{"compound": "Se6TiU2", "space_group": "No. 12", "method": "r2SCAN+rVV10", "first-neighbor distance r(Ti–Se) [Å]": 2.57, "first-neighbor distance r(U–Se) [Å]": 2.75}
{"compound": "Ca2Ru2O7", "space_group": "Fd-3m", "method": "r2SCAN meta-GGA", "⟨V_Bader⟩(Ca) [Å^3]": 11.6, "⟨V_Bader⟩(Ru) [Å^3]": 9.8, "⟨V_Bader⟩(O) [Å^3]": 12.8}
{"compound": "La2Zn4InSi3", "space_group": "P-4m2", "method": "r2SCAN meta-GGA", "⟨V_Bader⟩(La) [Å^3]": 22.6, "⟨V_Bader⟩(Zn) [Å^3]": 16.0, "⟨V_Bader⟩(In) [Å^3]": 21.9, "⟨V_Bader⟩(Si) [Å^3]": 21.9}
{"compound": "LiBaMnH6", "space_group": "P-6m2", "method": "r2SCAN meta-GGA", "average volume per atom [Å³ per atom]": 11.2}
{"compound": "Li4ScUO6", "space_group": "C2", "method": "r2SCAN+U", "energy above the hull (EAH) [meV atom⁻¹]": 48, "density ρ [g/cm^3]": 5.28}
{"compound": "IrRu5Ti6", "space_group": "No. 71", "method": "r2SCAN meta-GGA", "remark": "metallic, and in good metals electrons carry most of the heat", "bulk-to-shear modulus ratio": 1.96, "longitudinal speed of sound [km s⁻¹]": 6.46, "vt [km s⁻¹]": 3.56, "Debye sound velocity vD [km s⁻¹]": 3.97, "Debye temp. [K]": 485, "κ_min [W/(m K)]": 1.3}
{"compound": "CoGeLi2O4", "space_group": "No. 7", "method": "r2SCAN+U", "me* [mₑ]": 0.48}
{"compound": "La4Ni2Sn5", "space_group": "No. 12", "method": "r2SCAN meta-GGA", "average volume per atom [Å³ per atom]": 26.2}
{"compound": "GeMg2P2Rh5", "space_group": "No. 127", "method": "r2SCAN meta-GGA", "Rh 4d contribution to N(EF) in states per eV per Rh atom": 0.38, "Ge 4s contribution to N(EF) in states per eV per Ge atom": 0.042, "Ge 4p contribution to N(EF) in states per eV per Ge atom": 0.27, "P 3p contribution to N(EF) in states per eV per P atom": 0.22}
{"compound": "B9MgN", "space_group": "No. 166", "method": "r2SCAN shifted to the HSE06 gap", "refractive index in the long-wavelength limit": 2.63, "optical permittivity ε_opt": 6.92, "n(589 nm)": 2.75, "birefringence in the long-wavelength limit": 0.083, "589 nm birefringence": 0.107, "direct-transition absorption onset at α = 1 × 10⁴ cm⁻¹ [eV]": 3.04}
{"compound": "Al2Ge2InRhSc3", "space_group": "No. 38", "method": "r2SCAN meta-GGA", "Sc 3d contribution to N(EF) in states per eV per Sc atom": 0.60, "Rh 4d contribution to N(EF) in states per eV per Rh atom": 0.26, "In 5s contribution to N(EF) in states per eV per In atom": 0.012, "In 5p contribution to N(EF) in states per eV per In atom": 0.19, "Al 3p contribution to N(EF) in states per eV per Al atom": 0.15, "Ge 4s contribution to N(EF) in states per eV per Ge atom": 0.014}
{"compound": "SiY2", "space_group": "No. 189", "method": "r2SCAN meta-GGA", "Im ε_inter at ħω = 0.5 eV": 17, "Im ε_inter at ħω = 0.75 eV": 13, "Im ε_inter at ħω = 1 eV": 11, "Im ε_inter at ħω = 1.25 eV": 11, "Im ε_inter at ħω = 1.5 eV": 15, "Im ε_inter at ħω = 2 eV": 18}